How well do first-principles methods describe τ-Mo2Co21B6?

### Lattice constant a
| source | value | notes |
|---|---|---|
| GGA-PBE | 10.44 Å | calculated |
| expt. | 10.505 Å | Cr23C6 type (tau) |